Calculated properties

iridium interstitial in amorphous GeSe, charge state q = -1, electron chemical potential at midgap, average over the cells' most stable sites by PBEsol on r²SCAN geometries (remark: not checked against measurements; a learned potential made the glass) → E_sol vs. bulk Ir -0.58 eV, solution energy relative to an isolated Ir atom -8.95 eV
antiparallel bilayer of MgBr2 on GaSe with its upper layer shifted 1/6 of the cell's long diagonal from AbbA AcB stacking, planes lettered upward from the bottom, anions in caps, common lattice by strain, AbbA BaC at slide fraction 1/3 by r²SCAN+rVV10 (remark: not checked against measurements) → total energy relative to the AbbA BaC-stacked bilayer 34.61 meV per unit cell, interlayer distance between facing atomic planes 3.682 Å, potential step ΔV (upper minus lower vacuum) 57.4 mV
CH2C(O)CHC(CH2)O* → CH2C(O)CHC(CH)O* + H* on Ir(100) by rev-vdW-DF2 (remark: not checked against measurements) → ΔE_rxn (species adsorbed separately) -0.07 eV
reaction Co(Me-amd)2* → Co(CH3NC(CH2)NCH3)(Me-amd)* + H* on Si-terminated CoSi2(111) precovered with 8.1 Cl per nm², 1.49 nm² cell, Me-amd: N,N'-dimethylacetamidinate by r²SCAN+rVV10//rev-vdW-DF2 (remark: the same calculation in rev-vdW-DF2 missed its lab check on clean surfaces' barriers; the surface itself rearranges; the clean surface was searched harder than the layer; may be bound too weakly, as this method favours another spin; it binds differently on the clean surface) → ΔEa,app (covered − clean), with gas-phase reference states 4.36 eV
fluorinated monoclinic HfO2(-111) surface with 18.3 F atoms per nm², recoil ejection of F from the surface, kick 25° from the outward normal at a random open azimuth to the outermost F, which has 1 F-Hf bond to the surface, 1.31 nm² cell at 0 K, single trajectory after a 8.179 eV recoil by r²SCAN molecular dynamics → atomic-sphere magnetic moment of the F at t = 7.25 fs 0.00 Bohr magnetons, atomic-sphere magnetic moment of the F at t = 14.62 fs 0.00 Bohr magnetons, atomic-sphere magnetic moment of the F at t = 23.4 fs 0.00 Bohr magnetons, atomic-sphere magnetic moment of the F at t = 35.52 fs 0.32 Bohr magnetons, atomic-sphere magnetic moment of the F at t = 47.24 fs 0.40 Bohr magnetons
tetragonal P42/nmc ZrO2 with Ga and V substituting 9.38% and 9.38% of the cations, respectively, fully relaxed, single Zr26Ga3V3O64 SQS by GGA-PBEsol (remark: not checked against measurements; the tetragonal cell is distorted, and is tetragonal only on average) → tr(ε∞)/3 5.65
vapor-phase conversion of TaI5 and SiH(CH3)3 into TaHI4 and SiI(CH3)3 by exchange of ligands by PW6B95-D3(BJ)//ωB97X-D3(BJ) (remark: not checked against measurements) → H(TS) − H(separated reactants) at 298 K on the singlet (S = 0) surface 31.9 kJ mol⁻¹
Si(110) surface with all other sites capped by H, band of the Sn-H stretch of SnH3 bonded to Si (one mode per cell) at the reacting site after the step SnH4(g) → SnH3* + H* (at two bonded surface atoms (bare Si and bare Si)), cell area 1.3 nm² by GGA-PBEsol (remark: the product may have lower forms) → ν̃_harm 1878 cm⁻¹
cubic SrTiO3, iridium substituting for strontium by r²SCAN with HSE06 band edges (remark: spin-orbit coupling matters here, and is left out; less sure for a partly filled d or f shell; a charge may not be stable; the host's gap is unsure) → transition level ε(3+/2+) measured from the VBM 1.35 eV, transition level ε(3+/2+) measured down from the CBM 1.98 eV, transition level ε(2+/1+) measured from the VBM 1.51 eV, transition level ε(2+/1+) measured down from the CBM 1.82 eV
IrCl(CO)3* → Ir(CO)3* + Cl* on Al/Ir-terminated IrAl(110) with 5.9 Cl per nm² already adsorbed, surface cell area 1.02 nm² by harmonic transition-state theory on rev-vdW-DF2 (remark: this method missed its lab check on clean surfaces' barriers; the layer rearranges into a higher form than its reference, and a lower one may exist; the barrier may be far too high, as the top wasn't joined to the reactant; no saddle, as the path falls straight to the products; may be too fast, as any rise to the separated fragments isn't counted) → log10 of the unblocked reaction probability per gas-surface encounter at 300 °C (no blocking by the layer) 0.0
reaction MoCp(CO)2(NO)* → Mo(cyclo[CCHCHCHCH])(CO)2(NO)* + H* on Mo(321) precovered with 10.8 NH per nm², surface cell area 1.67 nm² by r²SCAN+rVV10//rev-vdW-DF2 (remark: the same calculation in rev-vdW-DF2 missed its lab check on clean surfaces' barriers; the surface itself rearranges; an adsorbed state may be short-lived; it may split as it lands; the barrier may be far too high, as the path may not begin at the reactant's lowest pose) → activation energy from the adsorbed reactant 1.20 eV
SiH3SiHSiH3 adsorbed on Ni-terminated δ-Ni2Si(100) (axes b < a < c) precovered with 2.9 CH2CHCH2 per nm², surface cell area 1.05 nm² by RPBE//rev-vdW-DF2 (remark: the same calculation in rev-vdW-DF2 missed its lab check on clean surfaces; the layer rearranges into a higher form than its reference, and a lower one may exist; an adsorbate has partly split; an adsorbed state may be short-lived) → E_form using SiH4 gas and H2 gas as references -0.05 eV
a 6-atom Mo cluster on bare monoclinic ZrO2(-111), lowest form found, unreacted with the surface by HSE06+D3(BJ)//r²SCAN+rVV10 (remark: the same calculation in r2SCAN+rVV10 missed its lab check; rests on an intact structure that is metastable against reacting with the surface) → Eb = [n E_adatom/slab − E_cluster/slab − (n − 1) E_slab]/n 2.25 eV
TiO2(101) (anatase, clean surface), ordered monolayer of the carboxylic acid C12H25NO2 (R-COOH → RCOO* + H*, R = 11-aminoundecyl, H* on a surface anion) by optB88-vdW on rev-vdW-DF2 geometries (remark: this kind of calculation missed its lab check) → surface coverage that minimizes the energy per molecule (out of 2.58, 3.45 and 5.17) 5.17 molecules/nm²
Mo at the Si site near the interface of a-SiO2 on ML MoS2, 6.9 Å from interface 2 in a-SiO2, coordinated by 4 O by HISS (remark: one site in one model; shallow levels aren't counted) → q_stable at EF = EV(monolayer MoS2) 1 e, most stable charge state for EF at the CBM of single-layer MoS2 0.00 e
Cu (space group No. 225), fluorine atoms randomly occupying copper lattice sites, mean over directions with stationary atoms, 2.9 defects for every 100 sites of the host lattice by LDA + Kubo-Greenwood on PBEsol geometries (remark: many defects may have changed form on relaxing) → residual resistivity ρ0 11.4 μΩ-cm, ratio of residual resistivity ρ0 to defect content 4.0 μΩ cm per % of sites
CoAl (space group Pm-3m), in tension along [110], other stresses relaxed by GGA-PBEsol (remark: past the first instability in r2SCAN) → true stress σ at a tensile strain of 12.5% 29.5 GPa, true stress σ at a tensile strain of 15% 32.6 GPa, true stress σ at a tensile strain of 17.5% 35.0 GPa, true stress σ at a tensile strain of 20% 36.6 GPa, true stress σ at a tensile strain of 22.5% 37.6 GPa, true stress σ at a tensile strain of 25% 38.0 GPa
Ge-Ge bond cleavage in Ge(GeH3)(OH)2-GeH3 (a cluster model of germanium) by OH⁻ in aqueous solution, with 4 extra explicit water molecules and 1 M etchant, via an associative route by ωB97M-V/C-PCM//B3LYP-D4 (remark: this method missed its lab check) → free energy of the product complex with respect to the isolated reactants at 25 °C -0.5 kJ mol⁻¹
reaction of Al(CH3)2F with HF to form Al(CH3)F2 and CH4 in the gas phase by PBE0-D3(BJ)//ωB97X-D3(BJ) → ΔH of reaction at 298 K -178.3 kJ mol⁻¹
gaseous NbCl5(NCMe), name: (acetonitrile)pentachloroniobium by PBE0-D3(BJ)//ωB97X-D3(BJ) (remark: not checked against measurements; the ion may have a lower form) → adiabatic electron affinity for forming the anion as weakly bound fragments 2.86 eV
the transition state in the aqueous cleavage of the Ti-O bond of TiF3-OTi(OH)3 (a cluster model of TiO2) by water, 3 further explicit waters, in pure water, hydrolysis; at this point: Ti-O breaks by B3LYP-D4/C-PCM → modulus of the imaginary frequency ωi 88 cm⁻¹
amorphous InGaZnO4 with 6.9 OH per nm², band of the Zn-O stretch of OH bonded to two Zn (one mode per cell) at the reacting site after the step O-AlCl2* + H2O → O-AlCl(OH)* + HCl (earlier: AlCl3 monomer binds at O-H and loses Cl as HCl), 1.2 nm² cell by r²SCAN+rVV10 (remark: not checked against measurements; one small patch, and a learned potential made the glass; noisy force constants; the product may have lower forms; less sure, as it couples to atoms that were held) → IR band intensity per simulation cell (electric field along the surface normal) 1.0 km/mol
a-InGaO (In:Ga = 1:5), H atom (of a hydroxyl; nearest O at 0.972 and 1.96 Å; its O has Ga at 1.87 Å (which has 4 O), Ga at 2.06 Å (5 O)) at interstitial H (charge +1; as a hydroxyl; nearest metals Ga at 2.4 Å, Ga at 2.5 Å, Ga at 2.6 Å, Ga at 2.8 Å and Ga at 3.1 Å) by r²SCAN (remark: such values missed their lab check, which had only other elements; a learned potential made the glass; includes a lasting rearrangement of the glass) → NQCC C_Q for ²H 0.267 MHz, quadrupole asymmetry parameter η 0.07
wurtzite GaN, complex formed by phosphorus substituting for nitrogen and fluorine substituting for nitrogen, charge +1, spin 1/2, about C1 symmetry, nucleus: Ga with 3 N at 1.91 to 1.94 Å, 2.96 Å from the atom with the most spin by HSE (remark: this charge is never the stable one; the isotropic part lacks core polarization) → principal value of A(⁶⁹Ga) closest to zero 315 MHz, middle principal value of A(⁶⁹Ga) by magnitude 318 MHz, ⁶⁹Ga principal hyperfine coupling constant (largest in magnitude) 437 MHz
Rh(110) slab with a single Zr-for-Rh substitution at 1.2 Å depth by BEEF-vdW on rescaled rev-vdW-DF2 geometries (remark: the same calculation in rev-vdW-DF2 missed its lab check on pure metals) → substitution energy of Zr for Rh relative to bulk Zr and bulk Rh -2.66 eV, segregation energy E_seg with respect to the same type of site at a depth of 5.2 Å (negative if this site is favoured) -0.38 eV
clean wurtzite ZnO(10-10), Cl atom (in Cl3Si; bonded to Si; Cl-Si 2.02 Å; one of 2 alike) of the adsorbed product of the step Si2Cl6 → SiCl3* + SiCl3* (SiCl3 = trichlorosilyl), surface coverage 0.75 nm⁻² by r²SCAN+rVV10 (remark: the product may have lower forms) → height relative to the topmost heavy atom of the surface before adsorption 2.7 Å
polar orthorhombic (Pca21) ZrO2 with Ge on 3.12% of the cation sites and Sn on 3.12% of the cation sites, stress-free, one quasi-random Zr30GeSnO64 cell, lowest unconstrained path found for polarization reversal in 32 formula units by r²SCAN+rVV10 → volume per cation site (TS) 34.04 Å³, calculated band gap Eg (at the transition state) 4.47 eV
reaction CH4* → CH3* + H* on Si-terminated C54-TiSi2(111) precovered with 10.3 CH3 per nm², surface cell area 1.36 nm² by harmonic transition-state theory on RPBE//rev-vdW-DF2 (remark: the layer has a lower arrangement that the search missed; the barrier may be too high, as the path starts above the reactants' lowest state; the surface itself rearranges; counts from the reactant's rearranged layer; the top may be too high, as its layer is in a higher form than the reactant's; may include a further rebuilding of the surface) → log10 of the unblocked reaction probability per gas-surface encounter at 300 °C (no blocking by the layer) -37.3
the reaction Cu(Me-amd)* → Cu* + Me-amd* on Al-terminated θ-CuAl2(001), Me-amd: N,N'-dimethylacetamidinate by harmonic transition-state theory on rev-vdW-DF2 (remark: this method missed its lab check on barriers; the saddle has no imaginary mode on a rigid slab) → log10(k1/s⁻¹), forward step, T = 200 °C 9.5, log10(k1/s⁻¹), forward step, T = 300 °C 10.0, log10(k1/s⁻¹), forward step, T = 400 °C 10.3
bilayer of GaSe-type GaInS2 (S-In-Ga-S from the bottom) on HfSe2 in AbC AccA stacking, stacking notation starts at the bottom, capitals mark anions, common in-plane lattice imposed on the layers by LDA (remark: not checked against measurements) → E_VBM − E_vac (top side) -5.187 eV, E_CBM w.r.t. the vacuum above the top surface -4.941 eV
wurtzite AlN, antimony substituting for nitrogen, charge +1, spin 1/2, about C3v symmetry, nucleus: Al with 4 N at 1.88 to 1.89 Å, 4.56 Å from the atom with the most spin, mean of 6 alike by DD-PBE0 on HSE06 geometries → quadrupole coupling constant CQ(²⁷Al) 0.93 MHz, spin density integrated over the atom's Voronoi cell 0.002 electrons
rutile GeO2 (space group P42/mnm), vanadium (V, which isn't a vacancy) on Ge's site, charge 0, spin 1/2, about D2h symmetry by DD-PBE0 on HSE06 geometries → total spin-up minus spin-down population of the Ge atoms 0.03 electrons, total spin-up minus spin-down population of the O atoms -0.01 electrons, total spin-up minus spin-down population of the V atoms 0.98 electrons